Q: What does HSE06 give for baddeleyite (ZrO₂) (threefold-coordinated O site)?
A: The radial force constant of the shortest O–Zr pair is 6.2 eV/Å², the 2nd shortest O-Zr interatomic distance around O is 2.06 Å, the O–Zr stretching force constant for the 2nd nearest Zr atom is 5.4 eV/Å², the O–Zr distance (3rd nearest Zr atom) is 2.15 Å and the O–Zr bond-stretching force constant k (3rd closest Zr atom) is 3.3 eV/Å².